| Formula | Space group | Case | Method | Remark | Result |
|---|---|---|---|---|---|
| RbLiMgF4 | P4/mmm | at 4 GPa | DFT-LDA | doubtful | harmonic average of the effective mass of holes over crystal directions 2.286 m_0 |
| B2 MgAg | #221 | - | PW91 | without LO-TO splitting | ω<sub>max</sub>(Γ) 281 cm⁻¹ |
| gallium niobate (GaNbO<sub>4</sub>) | #10 | - | GGA-PBEsol | - | calculated band gap E<sub>g</sub> 2.4 eV |
| CoNiGeSi | #26 | - | r²SCAN | - | average volume per atom 12 Å3/atom |
| BaSrZr<sub>2</sub>O<sub>6</sub> | #123 | +2.25% shear strain between [100] and [001] | GGA-PBEsol | - | nearest-neighbor distance averaged over all atoms 2.237 angstrom; shortest bond length from Sr to its first coordination sphere 2.850 angstrom; largest Sr–ligand distance in the first coordination shell 2.952 angstrom |
| Al<sub>2</sub>GaAs<sub>3</sub> | #156 | - | DFT-LDA | - | E<sub>form</sub> -0.4 eV/atom |
| Fe3Co2Ni | Cmmm | +2% biaxial strain in the (001) plane | GGA-PBE | - | largest Ni–ligand distance in the first coordination shell 2.917 angstrom; lattice strain perpendicular to the (001) planes -3.469 % |
| InAlSb<sub>2</sub> | #115 | at 2 GPa | MACE-MPA-0+D3(BJ) (machine-learned potential) | - | average volume per atom 31 Å3/atom |